compound, space group, system, expt., method, remark, VBM depth below vacuum [eV]
C5H4, Cm, (100) surface, -, r²SCAN+rVV10, -, 4.06
BaKr2F6, C2/m, (001) facet, -, r2SCAN, -, 7.79
Ca38Mn7Bi15N15, P4/mmm, (001) facet, -, r²SCAN+rVV10, -, 2.33
Na10Ni7Al12O36, C2/m, (001) facet, -, r2SCAN, -, 1.60
FeMoCl6, P-31m, (10-10) facet, -, r²SCAN+U+rVV10, -, 7.48
SbO2F, C2/c, (100) facet, -, r2SCAN, -, 8.86
Ba2SrSc2O6, I4/mmm, (001) surface, -, r2SCAN, -, 3.83
Cu2ReCl6, P-3, (0001) facet, -, r²SCAN+rVV10, -, 5.96
RuWO4, P-421m, (110) facet, -, r2SCAN, -, 5.12
CdAlSbSe, Pca21, (010) facet, -, r²SCAN+rVV10, -, 5.14
SnGeS3, C2/m, (001) facet, -, r²SCAN+rVV10, -, 6.21
Cs2S, P63/mmc, (10-11) facet, -, r²SCAN+rVV10, -, 2.52
LiAlTiSe4, I-4, (100) surface, -, r2SCAN, -, 6.46
GaTiSbO6, P42nm, (110) facet, -, r2SCAN, -, 7.91
BiHfCl7, Pmc21, (110) surface, -, r²SCAN+rVV10, -, 7.64
Cs3Au3Bi2, Cmcm, (100) facet, -, r2SCAN, -, 2.11
Sr2CdO2I2, P21/c, (011) facet, -, r²SCAN+rVV10, -, 5.58
NiAs-type MnO, P63/mmc, (11-24) facet, -, r²SCAN+U, -, 4.17
Ti2N2S, P-3m1, (0001) facet, -, r2SCAN, -, 6.42
SmMn2InSi2O10, C2, (100) facet, -, r2SCAN, 4f levels left out, 5.88
ZnZrN2, R-3m, (10-14) surface, -, r2SCAN, -, 4.31
phoenicochroite (Pb2CrO5), -, "(110) facet, treated as non-magnetic", -, r²SCAN+rVV10, -, 5.64
NbOBr2F, Imm2, (010) facet, -, r²SCAN+rVV10, -, 7.43
CdTe, R-3, (11-20) facet, CdTe (phase not stated): ionisation energy 5.78 eV (photothreshold), r²SCAN+rVV10, -, 5.75